DFT results

Crystal & Space group & Method & Lattice constant a [Å] & Lattice constant c [Å] \\
\hline
Mg$_{4}$FeRh$_{5}$ & P4/mmm, #123 & PBEsol & 3.052 & 15.33 \\